Calculated properties

Compound	System	Theory	Forming-bond In–Br Wiberg index
first TS of the aqueous In(OH)2(H2O)-OIn(OH)2(H2O) + HBr reaction (In-O bond breaking, cluster model of In2O3)	3 further explicit waters, etchant at 1 mol/L, its parts already together, a path on which the metal first binds the new group; at this point: In-Br forms	ωB97M-V/SMD//B3LYP-D4	0.24